When a Zn atom (bonded to 4 O; 3.15 Å from the defect) at an O vacancy (charge 0; the missing O was bonded to 1 In, 1 Ga and 1 Zn; nearest metals Ga at 1.7 Å, Zn at 1.8 Å, In at 2.4 Å, Zn at 3.2 Å and In at 3.4 Å) in InGaZnO4 (amorphous) is calculated with HSE06 on r²SCAN geometries (remark: such values missed their lab check; a learned potential made the glass), the ⁶⁷Zn quadrupolar coupling constant C_Q is 23.8 MHz.
When a substitutional Pb impurity at the Ga site (PbGa) in wurtzite GaN [P63mc, #186] (net spin 0 μB at charge +1 and 1 μB at charge 0) is calculated with r2SCAN meta-GGA (remark: from an extrapolated curve; such values missed their lab check), the Franck–Condon energy EFC in final charge state 0, from the ground-state geometry of initial charge state +1 is 0.54 eV and the Huang–Rhys factor S for relaxation in charge state 0 from the geometry of charge state +1 is 8.9.
We ran transition-state theory on optB88-vdW//r²SCAN+rVV10 on bis(cyclopentadienyl)dihydridomolybdenum adsorbed on a full inhibitor layer of (dimethylamino)trimethylsilane (bound by SiMe3(NMe2) → SiC5H14N* + ½ H2; 2.0 per nm²), less one molecule per cell, on clean W(110) surface (1.48 nm² cell, gas at 10 Pa) (remark: not checked against measurements; with estimated vibrations) and found that its log10 θ_mol,eq (fractional, non-reactive) at 250 °C is 0.0.
We ran PBE0-D3(BJ) on r²SCAN+rVV10 geometries on the reaction Si-O + HCl → Si-Cl + H-O of one molecule with one Si-O bond in fluorosilicate glass (SiOF) with 7% F (modelled as Si36F8O68) (at one 1.62 Å bond picked for a low transition state, with the attacked Si bonded to 4 O, and the leaving O to 2 Si at an angle of 131° to the bond) (remark: the glass is a bond-switching model; leaves out any barrier to the bond's final parting; a higher saddle may lie on the way) and found that its calculated Eg(Γ) at the transition state is 6.98 eV.
When the reaction O-H* + HfCl4 → O-HfCl3* + HCl at a full inhibitor layer of bis(dimethylamino)dimethylsilane (bound by SiMe2(NMe2)2 + H* → SiC4H12N* + C2H7N; 1.8 per nm²) on amorphous Al2O3 with 7.2 OH per nm² (1.11 nm² cell, gas at 10 Pa) is calculated with transition-state theory on r²SCAN+rVV10 (remark: not checked against measurements; a lower path may exist; from a constrained structure, not a true saddle; one patch of a glass that a learned potential made; the slab has a lower form; the top may be a constrained point on the way into the layer; with estimated vibrations), the Arrhenius activation energy of the surface reaction starting from the adsorbed state at 250 °C is 1.21 eV, the log10 of the pre-exponential factor for the reaction from the adsorbed state in s⁻¹ at 250 °C is 14.3, the log10(k/s⁻¹) from the adsorbed state at 250 °C is 2.7 and the log10 of the fraction of impinging molecules that react at 250 °C is -2.8.
We ran r²SCAN+rVV10 on pseudomorphic Au on Rh(110) (2 monolayers) (remark: the slab's magnetism may be an artefact) and found that its surface work function is 5.06 eV, its shortest bond from the contact layer to a substrate Rh atom is 2.81 Å, its Bader charge per atom in the first layer is -0.08 e, its unsigned Hirshfeld spin moment per atom in the outermost layer is 0.00 Bohr magnetons and its top-layer εd relative to EF is -3.51 eV.
We ran PBE0-D3(BJ)//ωB97X-D3(BJ) on the gas-phase ion-pair formation e⁻ + RhCp(C2Me2)(CO) → RhCp(C2Me2)⁻ + CO⁺ + e⁻ (C2Me2: 2-butyne) (remark: not checked against measurements) and found that its thermochemical reaction threshold ΔE(0 K) is 14.75 eV.
We ran RPBE ΔSCF on r²SCAN+rVV10 geometries on a Cl atom (bonded to 3 Ru of the surface) of reacted ClF3 (split into Cl (on Ru) and 3 × F (on Ru)) on clean Ru(0001) surface (coverage 0.99 per nm²) (remark: its lab check passed, but had no case like this; other products may be lower) and found that its EB(Cl 2p3/2) (EF = 0, calibrated to one experimental line) is 198.95 eV.
We ran r²SCAN with HSE06 band edges on a Cl interstitial (Cl_i) in cubic SrTiO3 (remark: a lower state may be missing; the guest may have taken a host atom's site) and found that its maximum stable charge state is 1 e and its lowest stable charge state q is -1 e.
When the reaction SiH3* → SiH3(g) (desorption of a radical) at a surface C atom on 4H-SiC(000-1) with H on all other sites (a neighbouring C bears H, 0.98 nm² cell) is calculated with RPBE//r²SCAN+rVV10 (remark: not checked against measurements), the E_desorption is 3.29 eV.
When an isolated pair of neutral Al and V atoms (lowest electronic state found, relative to the separate atoms) is calculated with scalar-relativistic LDA (remark: not checked against measurements), the pair potential V(r) at r = 0.15 Å is 10367.2 eV, the pair potential V(r) at r = 0.2 Å is 5918.5 eV, the pair potential V(r) at r = 0.25 Å is 3734.8 eV, the pair potential V(r) at r = 0.3 Å is 2551.5 eV, the pair potential V(r) at r = 0.35 Å is 1752.1 eV and the pair potential V(r) at r = 0.4 Å is 1219.4 eV.
We ran transition-state theory on r²SCAN+rVV10 on the reaction [C6H13S]* + HfCp(NMe2)3 → NMe2* + [C6H13S]Hf(C5H5)(NMe2)2 (HfCp(NMe2)3 = (cyclopentadienyl)tris(dimethylamido)hafnium) at a full inhibitor layer of hexanethiol (bound by HexSH → C6H13S* + ½ H2; 6.1 per nm²) on clean Cu(111) surface (1.48 nm² cell, gas at 10 Pa) (remark: not checked against measurements; a structure isn't fully relaxed; a surface atom is drawn up, over an unknown barrier; from a constrained structure, not a true saddle; with estimated vibrations) and found that its Arrhenius activation energy of the surface reaction starting from the adsorbed state at 250 °C is 3.86 eV, its log10 of the pre-exponential factor for the reaction from the adsorbed state in s⁻¹ at 250 °C is 12.7, its log10(k/s⁻¹) from the adsorbed state at 250 °C is -24.4 and its log10 of the fraction of impinging molecules that react at 250 °C is -39.7.
We ran transition-state theory on r²SCAN+rVV10 on the reaction SnH2* → Sn* + H2(g) (elimination from an adsorbed fragment; the group's H leaves with one of its own H atoms) bridging the two atoms of one dimer (Ge and Ge) on otherwise adsorbate-free Si(001)-(2×1) capped by one monolayer of Ge (2.36 nm² cell) (remark: not checked against measurements; the surface rearranged as it relaxed) and found that its log k (base 10, s⁻¹) relative to the beginning of the reaction pathway, T = 400 °C is 6.9, its log k (base 10, s⁻¹) relative to the beginning of the reaction pathway, T = 600 °C is 8.3, its log k (base 10, s⁻¹) relative to the beginning of the reaction pathway, T = 800 °C is 9.2 and its log k (base 10, s⁻¹) relative to the beginning of the reaction pathway, T = 1000 °C is 9.8.
We ran r²SCAN+rVV10 on a Cl atom (in Cl2Si; bonded to Si; one of 2 alike) of the adsorbed product of the step N-SiCl3* + H → N-SiCl2* + HCl (earlier: SiCl4 binds at N-H and loses Cl as HCl) on β-Si3N4(0001) with 6.0 NH2 and 6.0 NH per nm² (coverage 0.67 per nm²) (remark: the product may have lower forms) and found that its Cl-Si bond distance is 2.07 Å and its vertical distance above the highest heavy atom of the adsorbate-free surface is 2.6 Å.
We ran r²SCAN+rVV10 on one Au atom on free-standing monolayer InSe with one Se vacancy in the upper face (at the transition state for passing through) and found that its vertical displacement from the sheet midplane, upward positive is -3.95 Å, its atoms-in-molecules (AIM) charge on Au is -0.08 e, its m_Hirshfeld(Au) is 0.28 Bohr magnetons, its M_tot is 1 Bohr magnetons, its closest Au–Se distance is 2.52 Å and its closest Au–In distance is 2.84 Å.
When MoO2Cl2 adsorbed on a full inhibitor layer of ethanol (bound by EtOH + OH* → C2H5O* + H2O; 4.7 per nm²) on amorphous Ta2O5 with 4.7 OH per nm² (1.27 nm² cell, gas at 10 Pa) is calculated with transition-state theory on HSE06-D3(BJ)//r²SCAN+rVV10 (remark: not checked against measurements; one patch of a glass that a learned potential made; the slab has a lower form; with estimated vibrations), the log10 θ_mol,eq (fractional, non-reactive) at 400 °C is -7.9.
We ran r2SCAN meta-GGA on an O atom (bonded to 3 Zn; 1.88 Å from the defect) at interstitial H (charge -1; as a hydroxyl; nearest metals Zn at 2.6 Å, Zn at 2.6 Å, Zn at 2.6 Å, Zn at 2.7 Å and Zn at 2.7 Å) in amorphous Ga-Zn-O with Ga:Zn = 2:1 (remark: not checked against measurements; a learned potential made the glass; metals trap two of the electrons, and in HSE06 such forms are almost never as stable as charge +1; includes a lasting rearrangement of the glass; without the cell's charged background, about 0.2 eV higher per unit of positive charge; with the core hole its sign may differ) and found that its initial-state O 1s core-level shift (CLS) from the mean O binding energy in the defect-free film is -0.91 eV and its initial-state O 1s core-level binding energy shift relative to the same atom in the defect-free structure is 0.33 eV.
We ran r²SCAN+rVV10//rev-vdW-DF2 on an Al5 W1(10-12) slab [P6322, #182] (outer planes as cut: AlW/Al2/AlW/Al2 at depths of 0.0/0.5/1.0/1.5 Å) (remark: not checked against measurements) and found that its work function φ is 4.3 eV.
When an extra Ba atom in organosilicate glass (SiCOH) with one methyl group to each Si (charge 0, mean over cells' lowest sites) is calculated with r2SCAN meta-GGA (remark: this method missed its lab check; the glass is a bond-switching model), the nearest-neighbor distance of Ba is 2.36 Å.
When the aqueous [VF6]³⁻ ion (octahedral, triplet) is calculated with ωB97M-V/SMD//B3LYP-D4 with 12 explicit outer waters, the total IAO charge on the outer water molecules is -0.69 e.
When a surface Zr atom (bonded to 7 O; 1.6 Å below the adsorbate-free surface's top heavy atom) beside reacted H2S (split into SH (on Zr) and H (on O)) on hydroxylated monoclinic ZrO2(-111) surface (4.5 bridging OH/nm²) (coverage 0.75 per nm²) is calculated with PBEsol ΔSCF on r²SCAN+rVV10 geometries (remark: its lab check passed, but had no case like this; its calibration, in a metal, may not carry over; other products may be lower; less sure for a transition metal in a compound), the binding energy Eb of the zirconium 3d5/2 level with respect to the vacuum level of the surface without adsorbates (calibrated to one measured line) is 185.59 eV.
We ran scalar-relativistic MP2 on an isolated neutral Be–P atom pair (lowest electronic state found, relative to the separate atoms) (remark: not checked against measurements) and found that its pair potential V(r) at r = 0.7 Å is 71.31 eV, its pair potential V(r) at r = 0.8 Å is 47.30 eV, its pair potential V(r) at r = 0.9 Å is 32.61 eV, its pair potential V(r) at r = 1 Å is 22.62 eV, its pair potential V(r) at r = 1.1 Å is 15.27 eV and its pair potential V(r) at r = 1.2 Å is 9.860 eV.
We ran rev-vdW-DF2 on AlH3Cl surface species on a RuAl(100) slab with aluminum termination and found that its shortest bond from adsorbate Al to surface Al is 2.60 Å, its minimum bond length from adsorbed-species aluminum to surface ruthenium is 2.63 Å, its minimum bond length from adsorbed-species chlorine to surface aluminum is 2.42 Å, its minimum bond length from adsorbed-species hydrogen to surface aluminum is 1.77 Å, its d_Al–Cl of the adsorbed species is 2.32 Å and its longest Al–H bond in the adsorbed species is 1.77 Å.
When the reaction Zr(SiCl3)Cl3(g) + e⁻ → ZrCl3⁺(g) + SiCl3⁻(g) + e⁻ is calculated with ωB97M-V//ωB97X-D3(BJ) (remark: not checked against measurements), the thermochemical reaction threshold ΔE(0 K) is 7.31 eV.